First-principles data

Within RPBE ΔSCF on r2SCAN+rVV10 geometries, a surface Ni atom (bonded to 4 Si, and to C and Co of the adsorbate; 0.1 Å above the adsorbate-free surface's top heavy atom) beside intact adsorbed CoCp(CO)2 on bare NiSi(010), in the setting Pnma, whose b is the shortest axis (coverage 0.89 per nm²) (remark: its lab check passed, but had no case like this; the thin slab distorts; the surface is metastable, as it has a lower form; partly dissociated, with a bond stretched by over 18%) is found to have an EB(Ni 2p3/2) − EB(substrate Ni 2p3/2) of -0.66 eV.